Computed values

Bi6CaPt5 [R32, #155] by DFT (r2SCAN) => density of states N(E) averaged over approximately EF ± 0.4 eV 0.441 states/eV per atom, maximum zone-centre phonon frequency ω_max of the modelled cell 162.6 1/cm
Pt3Rh [Pm-3m, #221], pressure: 2 GPa by PET-OMAD-S (machine-learned potential) (remark: without LO-TO splitting) => highest phonon wavenumber at q = 0 (without LO–TO splitting) 216 1/cm